{"formula": "ZrNbCN(112̄0) slab", "sg": "R3m", "case": "8.0 Å film", "xc": "rev-vdW-DF2", "remark": "doubtful", "density of states within about 0.2 eV of the Fermi energy [states/eV per atom]": 0.417}